the transition state of the gas-phase oxidative addition Ru(Me-amd)2(CO) + SiH2Cl2 → Ru(Me-amd)2(SiH2Cl)Cl(CO) (singlet path; Me-amd: N,N'-dimethylacetamidinate) was studied in ωB97X-D3(BJ), where its length of the breaking Si–Cl bond equals 2.18 Å, its order of the breaking silicon-chlorine bond from Mayer analysis equals 0.81, its r(Ru–Si) for the bond being formed equals 2.60 Å, its BO_Mayer(Ru–Si) of the forming bond equals 0.49, its r(Ru–Cl) for the bond being formed equals 2.45 Å and its BO_Mayer(Ru–Cl) of the forming bond equals 0.51. the reactant complex of the gas-phase ligand exchange CoCl2 + SiH3N(CH3)2 → Co(N(CH3)2)Cl + SiH3Cl (multiplicity = 4) was studied in ωB97X-D3(BJ), where its r(Si–Cl) for the bond made in the reaction equals 3.36 Å and its MBO(Si–Cl) for the bond formed during the reaction equals 0.06. Within ωB97X-D3(BJ), the gas-phase conversion of SiCl₃F to SiCl₄ via protonolysis by HCl with release of HF is found to have a new Si–Cl bond length in the first product of 2.02 Å, a Mayer bond order (MBO) of the newly formed Si–Cl bond in the first product of 1.25, a Hirshfeld stockholder charge on the first product's silicon atom of 0.34 e, a d(H–F) of the new bond in the second product of 0.93 Å and a MBO(H–F) for the new bond in the second product of 0.97.